Computed values

With DFT (r2SCAN), we obtain for MgCdHg$_2$Se$_4$ (P3m1, #156) a volume of 28.6 Å³ per atom. With GAM, we obtain for Ge$_4$Si$_5$C$_3$ (Pm, #6) a volume of 16.4 Å³ per atom.